- SnVF5 [Immm, No. 71], spins alternating (001) planes: PBEsol electronic density of states near the Fermi level (within about 0.4 eV) 0.456 states/eV per atom, largest local spin magnetic moment μ_spin 1.599 μB, ΔE with respect to the FM-initialized state 4.07 meV per V atom